Simulation summary

compound; space group; method; result
monoclinic Ti3Br5Cl; Cm, monoclinic; PET-OMat-S+D3(BJ) (machine-learned potential); "G_VRH 21.50 GPa; E_VRH 53.58 GPa; highest Gamma-point phonon wavenumber of the calculated cell 336.2 cm^-1; mixing enthalpy with respect to R3m TiCl2 and R3m TiBr2 3.449 meV atom⁻¹; νH 0.246"
orthorhombic GaIn3Hf8C4; Imm2, orthorhombic; PET-OMat-S (machine-learned potential); "G_VRH 86.91 GPa; E_VRH 213.1 GPa; highest Gamma-point phonon wavenumber of the calculated cell 616.1 cm^-1; mixing enthalpy with respect to P63/mmc Hf2GaC and P63/mmc Hf2InC 6.102 meV atom⁻¹; νH 0.226; isotropic aggregate VP 4.675 km/s"
monoclinic BaAs2P; C2/m, monoclinic; PET-OMAD-S (machine-learned potential); "G_VRH 21.13 GPa; E_VRH 53.87 GPa; νH 0.275; isotropic aggregate VP 3.664 km/s; speed of sound (shear waves, polycrystal) 2.042 km/s; θD from elastic constants 228.3 K"
HfTaNb; I4mm; PET-MAD-S 1.6 (machine-learned potential); "G_VRH 35.69 GPa; E_VRH 97.32 GPa; C11 148.0 GPa; C12 99.76 GPa; C13 101.0 GPa; C33 172.9 GPa"
HfZrTi2S4Se4; C2/m; r2SCAN+D3(BJ); "G_VRH 26.26 GPa; E_VRH 63.83 GPa; νH 0.215"
tetragonal Zr2SiGeO8; I-4m2, tetragonal; DFT-HSE06; "G_VRH 98.59 GPa; E_VRH 257.5 GPa; mixing enthalpy with respect to I41/amd ZrSiO4 and I41/amd ZrGeO4 5.678 meV atom⁻¹; νH 0.306; isotropic aggregate VP 8.368 km/s; speed of sound (shear waves, polycrystal) 4.425 km/s"
monoclinic Zn3MgS2Te2; Pm, monoclinic; DFT-r2SCAN; "G_VRH 24.05 GPa; E_VRH 63.02 GPa; νH 0.310; isotropic aggregate VP 4.381 km/s; speed of sound (shear waves, polycrystal) 2.298 km/s; θD from elastic constants 263.1 K"
tetragonal Ag4Ni4Mg; I4/mmm, tetragonal; SevenNet-l3i5 (machine-learned potential); "G_VRH 34.47 GPa; E_VRH 94.15 GPa; C11 164.6 GPa; C12 72.74 GPa; C13 108.8 GPa; C33 144.4 GPa"
AlIn3N4; Pm-3m; SevenNet-0 (machine-learned potential); "G_VRH 88.61 GPa; E_VRH 231.6 GPa; νH 0.307; isotropic aggregate VP 6.609 km/s; speed of sound (shear waves, polycrystal) 3.489 km/s; θD from elastic constants 504.6 K"
tetragonal hafnium titanate; I4_1md, tetragonal; DFT-HSE06; "G_VRH 109.0 GPa; E_VRH 282.0 GPa; mixing enthalpy with respect to P42/mnm TiO2 and P42/mnm HfO2 25.23 meV atom⁻¹; νH 0.294; isotropic aggregate VP 7.293 km/s; speed of sound (shear waves, polycrystal) 3.937 km/s"
orthorhombic AlGa2As2Sb; Imm2, orthorhombic; DFT-HSE06; "G_VRH 41.27 GPa; E_VRH 102.4 GPa; νH 0.240; isotropic aggregate VP 4.977 km/s; speed of sound (shear waves, polycrystal) 2.911 km/s; θD from elastic constants 329.2 K"
orthorhombic Ga2InZn9Ca3; Fmm2, orthorhombic; SevenNet-0 (machine-learned potential); "G_VRH 9.72 GPa; E_VRH 27.43 GPa; highest Gamma-point phonon wavenumber of the calculated cell 209.2 cm^-1; mixing enthalpy with respect to I4mm CaZn3Ga and I4mm CaZn3In 0.263 meV atom⁻¹; νH 0.410; isotropic aggregate VP 3.463 km/s"